Calculated properties

According to r2SCAN, the antipolar Pbca phase of ZrO₂ with Sr substituted on 6.25% of the cation sites and 3.12% of the O sites vacant for charge compensation (in-plane cell vectors of the polar phase's (111) plane scaled by +2% biaxial strain, own orientation of lowest energy, one special quasi-random Zr₃₀Sr₂O₆₂ cell) (remark: not checked against measurements) has a min(apc, bpc, cpc) of 5.119 Å, a bpc (apc ≤ bpc ≤ cpc) of 5.189 Å and a longest pseudocubic lattice parameter of 5.332 Å. According to r2SCAN, interstitial N at the Frank partial of vacancy type in Si (space group Fd-3m) (Burgers vector 1/3⟨111⟩, line along ⟨110⟩, fault plane (111), core structure: 5/7 ring, with every atom fourfold, one defect per 15.4 Å of line) (remark: this method missed its lab check) has a defect–dislocation interaction energy, attraction counted as positive, Fermi energy 0.15 eV above the valence band edge of 2.41 eV and a defect–dislocation interaction energy, attraction counted as positive, Fermi energy 0.54 eV above the valence band edge of 2.48 eV. At the PBEsol on HSE06 geometries level, Mn replacing B (Mn_B) in c-boron nitride (charge -1, spin 5/2, about Td symmetry, nucleus: B with 4 N at 1.56 to 1.57 Å, 4.44 Å from the atom with the most spin, mean of 12 alike) shows a ¹¹B isotropic HFCC of -0.01 MHz, a ¹¹B anisotropic hyperfine constant b (A∥ = a + 2b) of 0.27 MHz, a ¹¹B nuclear quadrupole coupling eQV_zz/h of 0.07 MHz and a Voronoi spin population of the atom of 0.001 electrons. According to HSE06, interstitial H in amorphous In-Ga-Zn oxide (In:Ga:Zn = 1:1:2) (162-atom sample no. 3, Fermi level at the conduction band minimum, against ½H2) (remark: a learned potential made the glass; the activation energy is too high, to judge by measurements) has a ΔEf(min) + ΔEm(long-range) for charge state +1 of 0.07 eV. According to LAK on r²SCAN geometries, Si3Ge (P-4m2) with Pb on 3.12% of the Ge sites (3.8×10²⁰ cm⁻³) (ordered alloy, periodic array of neutral dopants, at the undoped r2SCAN lattice, no spin-orbit coupling) (remark: not checked against measurements) has a doping-induced valence band edge shift (aligned at the host cores) of 0.039 eV, a spectral weight PKm(k) of the valence band edge state of 96 %, a lead character of the valence band edge of 3.1 %, a dopant-induced CB edge shift (host-core reference) of -0.026 eV, a spectral weight retained by the conduction band edge of 98 % and a percentage contribution of lead to the conduction band minimum (CBM) of 2.6 %. At the r²SCAN with semicore states level, a Ga atom (bonded to 4 O at 1.84 to 1.88 Å) in amorphous In-Ga-Zn-O (In:Ga:Zn = 1:3:2) (defect-free, melt-quenched sample 6) (remark: such values missed their lab check; a learned potential made the glass) shows a C_Q(⁷¹Ga) of -11.9 MHz. According to ωB97M-V/SMD//B3LYP-D4, the aqueous cleavage of the Si-O bond of Si(OH)2F-OSi(OH)3 (a cluster model of SiO2) by water (no further explicit waters, etchant at 1 mol/L, associative path) (remark: this method missed its lab check) has a gas-phase electronic contribution to ΔG‡ at 25 °C of 104.8 kJ/mol, a continuum solvation contribution to the Gibbs energy of activation at 25 °C of -16.4 kJ/mol, a ZPE correction to the activation free energy at 25 °C of 11.1 kJ/mol, a thermal correction to ΔH‡ at 25 °C (ZPE not included) of -5.5 kJ/mol and an entropic component of the activation free energy (−TΔS, 25 °C) of 33.3 kJ/mol. According to r2SCAN, Mo substituted on the Co sublattice at the Si-terminated CoSi₂(111) ‖ Ru(0001) coincidence interface (one solute per 0.86 nm² of interface, lattice-matched at 7:13 surface cells with a 5.2° twist, mismatch strain of 2% and 2% taken up by Ru) (remark: not checked against measurements; an idealized interface, with no sites tried inside the Ru; the conductor would break within itself first) has a free-surface segregation energy from its most stable form, off the lattice sites beside an empty Co site, in bulk CoSi2 (negative if bound) (solute on the Ru fracture surface) of 0.22 eV. According to HSE06-D3(BJ)//r²SCAN+rVV10, the etch step (*Ge)2(*GeH)Ge• + F2(g) → (*Ge)2(*GeH)GeF + F(g) (the dangling bond taking F from F2) on dimerized Ge(100)-(2×1) with one terminal Ge-H bond per dimer atom (supercell cross-section 1.28 nm²) (remark: not checked against measurements; other bonds change too) has a reaction energy from separated reactants to separated products of -3.23 eV, a reaction energy from separated reactants to adsorbed products of -6.39 eV and a desorption energy E_des of the volatile product of 3.15 eV. At the r²SCAN+rVV10 level, a C atom (bonded to 3 H and N; C-N 1.45 Å; one of 3 alike) of intact adsorbed Hf(NEtMe)4 on α-cristobalite SiO₂(101) surface with 4.9 F atoms per nm² (surface coverage 0.61 nm⁻²) shows a smallest bonded C–H distance of 1.09 Å, a max. C-H bond distance of 1.10 Å and a height relative to the topmost heavy atom of the surface before adsorption of 1.4 Å. According to DD-r²SCAN, an O vacancy (V_O) in theta-alumina (O site in a shell of 3 Al, mean radius 1.83 Å, charge states +2 and +1 with net moments of 0 μB and 1 μB respectively) (remark: one charge is never the lowest (negative U); one vibration describes it poorly; such barriers missed their lab check, and real ones can be far lower) has a classical electron capture barrier at charge +2 from the configuration coordinate diagram of 1.24 eV, a Marcus barrier height for electron trapping at the defect with charge +2 of 0.21 eV, a hole capture barrier Eb (classical, CCD, initial charge state q = +1) of 1.14 eV and a non-radiative hole-capture barrier by Marcus theory, starting from charge state +1 of 0.53 eV. According to LAK on r²SCAN geometries, InAlP₂ (P-4m2) with 1.56% of the P sites occupied by Te (3.4×10²⁰ cm⁻³) (ordered alloy, periodically repeated neutral dopants, lattice constants fixed at the undoped r2SCAN values, no SOC) (remark: not checked against measurements; the sampled k-points may miss some valleys) has a Fermi level referenced to the CBM in the charged, jellium-compensated undoped cell with as many conduction electrons of 0.171 eV. According to DD-r²SCAN, Si on Hf's site next to interstitial H in HfSiO4 (space group I41/amd) (in its lowest form at each charge) (remark: not checked against measurements) has a lowest principal elastic dipole moment at charge -1 and EF = Ev (positive sign: defect expands the lattice) of 8.1 eV, a second-largest principal value of the elastic dipole tensor Pij at q = -1 with the Fermi level at the valence band edge (positive sign for expansion) of 14.0 eV and an elastic dipole tensor, max. principal value (q = -1, EF at VBM, > 0 for expansion) of 18.0 eV. According to r2SCAN, the Si-Ga pair (Si_As–Ga_As) in gallium arsenide (charge -1, Cs symmetry, local vibrational mode: the 2nd highest of 3) (remark: the structure may be metastable in r2SCAN) has a fraction of the mode's kinetic energy localized on the defect's Si atom of 0.79, a squared amplitude of the normalised mass-weighted eigenvector on a Ga atom 2.38 Å from the defect Si, larger of 2 such values of 0.07, a kinetic energy fraction of the mode localized on the smaller contributor of the 2 Ga neighbors at 2.38 Å from the defect Si of 0.07, a kinetic energy distribution (KED) fraction for one gallium atom 2.41 Å from the defect's silicon of 0.04, a kinetic energy distribution (KED) fraction for one gallium atom 2.43 Å from the defect's silicon of 0.02 and a tilt of the defect Si atom's oscillation direction away from ⟨100⟩ of 6 deg. According to RPBE on r²SCAN+rVV10 geometries, a short-circuited RhAl(001)/Zn₀.₆₇Mg₀.₃₃O(0001)/RhAl(001) capacitor with a wurtzite film and Rh-terminated electrodes (abrupt-interface single-domain slab with 8 cation planes, minority cations forming ordered zigzag chains, film lattice imposed in plane on CsCl-type RhAl) (remark: the same calculation in HSE06 missed its lab check; the electrode is strained by up to 5.8%; a band edge may be pinned at the Fermi level) has an electron Schottky barrier height with polarization pointing away from the interface of 0.16 eV, a Φn (P pointing toward the interface) of 0.41 eV, a Φp (P pointing away from the interface) of 1.67 eV and a p-type SBH (polarization into the interface) of 1.43 eV. According to binary-encounter-Bethe (BEB) theory on G0W0 levels//ωB97X-D3(BJ), gaseous HCOOH (name: formic acid) (remark: not checked against measurements) has a rate coefficient for ionization by electron impact (Maxwell–Boltzmann distribution, k_BT_e = 2 eV) of 4.5e-17 m³/s, a rate coefficient for ionization by electron impact (Maxwell–Boltzmann distribution, k_BT_e = 3 eV) of 5e-16 m³/s, a rate coefficient for ionization by electron impact (Maxwell–Boltzmann distribution, k_BT_e = 5 eV) of 4.3e-15 m³/s and a rate coefficient for ionization by electron impact (Maxwell–Boltzmann distribution, k_BT_e = 10 eV) of 2.8e-14 m³/s. At the ωB97X-D3(BJ) level, gaseous Ti(N(CH3)2)2(SiCl3)Cl shows a molecular dipole moment of 5.24 D. According to r2SCAN, the antipolar Pbca phase of HfO₂ with In substituted on 6.25% of the cation sites and 1.56% of the O sites vacant for charge compensation (in-plane cell vectors of the polar phase's (001) plane scaled by +2% biaxial strain, own orientation of lowest energy, one special quasi-random Hf₃₀In₂O₆₃ cell) (remark: not checked against measurements) has a min(apc, bpc, cpc) of 4.946 Å, a bpc (apc ≤ bpc ≤ cpc) of 5.140 Å and a longest pseudocubic lattice parameter of 5.353 Å. At the HSE06 level, the Ca-Al pair (Ca_Ga–Al_Ga) in beta-gallium oxide (space group C2/m) (charge +1, spin 1, on the Ga site with 6 O at a mean 2.00 Å and the Ga site with 6 O at a mean 2.00 Å, about C1 symmetry, nucleus: O with 2 Ga at 1.90 to 2.07 Å and 1 Ca at 2.31 Å, with the most spin) shows an isotropic part of the ¹⁷O hyperfine tensor of -27.3 MHz, an anisotropic part b of the ¹⁷O hyperfine interaction (A∥ = a_iso + 2b) of -63.2 MHz, an eQV_zz/h at the ¹⁷O nucleus of -14.2 MHz, an EFG asymmetry (Vxx − Vyy)/Vzz of 0.55, a Voronoi spin population of the atom of 0.855 electrons and a s contribution to the site's PAW-sphere spin magnetisation of 0.013 electrons. According to HSE06, an O vacancy holding one H (charge 0; as H on metal; the missing O was bonded to 1 In, 2 Ga and 1 Zn; nearest metals Ga at 1.9 Å, Zn at 2.1 Å, Ga at 2.5 Å, In at 2.7 Å and Ga at 3.3 Å) in amorphous In-Ga-Zn oxide (In:Ga:Zn = 2:3:1) (remark: not checked against measurements; a learned potential made the glass; it may ionize in a larger cell) has a relative energy E_rel (zero at the mean of the two neighboring charge states, positive for a never-stable form) of 0.63 eV. At the DD-r²SCAN level, the Ti-C pair (Ti_Si–C_Si) in beta-silicon nitride (spin magnetic moments of 0 and 1 μB in charge states 0 and -1, respectively, metastable in charge state -1) (remark: such values missed their lab check) shows a vertical photoluminescence energy for electron capture at charge 0 of 2.22 eV, a vertical defect-to-conduction-band transition energy, initial charge -1 of 3.84 eV, a vertical emission energy for radiative capture of a hole by the defect in charge state -1 of 3.11 eV and a vertical photoionization energy for hole emission from charge state 0 of 4.73 eV. At the HISS level, La replacing Hf (La_Hf) in ferroelectric orthorhombic hafnium oxide (M_tot = 1 μ_B at q = 0, M_tot = 0 μ_B at q = -1) (remark: the same atoms are lower as another defect; such values missed their lab check) shows an emission bandwidth at 0 K for electron capture by a center of charge 0 of 0.66 eV. At the HSE06 ΔSCF level, a Si atom (bonded to 3 O at 1.58 to 1.62 Å and 1 Cl at 2.00 Å; bonded to the added Cl; 4.2 Å into the amorphous SiO2 from the interface) at a Si dangling bond (backed by three O) with added Cl (charge 0; 4.6 Å into the amorphous SiO2 from the interface) in a stack of SiO₂/Si₀.₇₅Ge₀.₂₅(110) stack with the Si₀.₇₅Ge₀.₂₅ coherently strained to silicon (remark: atoms' shifts narrowly missed their lab check; one small model of the interface; the frozen core made Si's shifts 12% too large in test molecules; includes this model's interface dipole) shows a Si 2p XPS peak shift towards higher binding energy from the mean peak position inside defect-free Si₀.₇₅Ge₀.₂₅ of 3.66 eV. According to PBEsol, the P21/c monoclinic phase of Hf₀.₅Zr₀.₅O₂ with Si dopants on 6.25% of cation sites and Ce co-dopants on 6.25% (fully relaxed, single Hf₁₄Zr₁₄Si₂Ce₂O₆₄ SQS) (remark: not checked against measurements; the monoclinic phase is strongly distorted) has a ΔE relative to the polar Pca2_1 phase of -44.9 meV per formula unit. At the r2SCAN level, an ordered alloy with Rh on 1 of 16 Mo sites in Mo (space group Im-3m) (neutral Mo15Rh cell of symmetry Pm-3m, in tension along [100], other stresses relaxed) shows a dilatation at 1% applied strain in tension of 0.4 %, a dilatation at 2.5% applied strain in tension of 1.1 %, a dilatation at 5% applied strain in tension of 2.2 %, a dilatation at 7.5% applied strain in tension of 3.2 %, a dilatation at 10% applied strain in tension of 4.0 % and a dilatation at 11.2% applied strain in tension of 4.2 %. At the LAK on r²SCAN geometries level, an O atom (bonded to 4 Zn; to 5 Zn without the defect; 3.43 Å from the defect) at interstitial H (charge -1; as a hydroxyl; nearest metals Zn at 2.2 Å, Zn at 2.4 Å, Zn at 2.5 Å, Zn at 2.5 Å and Zn at 2.6 Å) in non-crystalline In-Zn oxide of metal composition In:Zn = 1:2 (remark: such values missed their lab check; a learned potential made the glass; it may ionize in a larger cell; metals trap two of the electrons, and in HSE06 such forms are almost never as stable as charge +1; includes a lasting rearrangement of the glass) shows a C_Q(¹⁷O) of -2.48 MHz. At the BEEF-vdW on rev-vdW-DF2 geometries level, an ordered monolayer of the thiol C11H25NS (R-SH → RS* + ½ H2, R = 11-aminoundecyl) on bare (110)-oriented NiAl surface (remark: not checked against measurements; a small difference, which magnifies errors) shows a ΔE per added molecule (3.46 → 4.33 molecules/nm², ΔE < 0 favorable) of -1.9 eV. According to r2SCAN, V_O defect in the interface region of Al₂SiO₅ on GaN(0001) (d = 3.3 Å into a-Al₂SiO₅ from interface 1 (GaN Ga face (0001) / Al₂SiO₅), site bonded to 2×Al + 1×Si) (remark: one site in one model; shallow levels aren't counted; includes a wider rearrangement of the stack; a lower structure may be missing) has a thermodynamically stable charge state for all Fermi levels in the GaN gap of 2 e. At the DD-RSH-CAM level, interstitial Pt (Ptᵢ) in LiNbO3-type lithium tantalate (remark: a lower state may be missing; spin-orbit coupling matters here, and is left out; less sure for a partly filled d or f shell; the guest may have taken a host atom's site; this method missed its lab check) shows a trap level Et − Ev (2+/4+) of 3.89 eV, a trap depth Ec − Et (2+/4+) of 2.65 eV, a trap level Et − Ev (0/2+) of 4.20 eV and a trap depth Ec − Et (0/2+) of 2.34 eV. According to DD-PBE0 on HSE06 geometries, the O-Hf pair (Oᵢ–Hf_La) in hexagonal lanthanum oxide (space group P-3m1) (charge 0, spin 1/2, about Cs symmetry, nucleus: La with 7 O at 2.37 to 2.71 Å, 2.56 Å from the atom with the most spin, mean of 2 alike) (remark: this charge is never the stable one; the isotropic part lacks core polarization) has an isotropic part of the ¹³⁹La hyperfine tensor of -10.9 MHz and a lanthanum-139 axial hyperfine parameter b (with A∥ = a + 2b) of 1.18 MHz. According to rev-vdW-DF2//r²SCAN+rVV10, TaCl₅ on rutile TiO₂(110) with a fluorinated surface of 5.2 terminal and 5.2 bridging F per nm² (0.87 intact molecules per nm²) (remark: not checked against measurements; depends on the slab's thickness; the surface is metastable, as it has a lower form) has an adsorbate binding energy Eb (more negative = stronger binding) of -0.48 eV. According to optB88-vdW//rev-vdW-DF2, the reaction CH2CCHNH2* → CH2CCHNH* + H* on Al/Cu-terminated θ-CuAl2(101) (remark: not checked against measurements) has a reaction energy E_rxn, non-interacting separate adsorbates of -0.40 eV.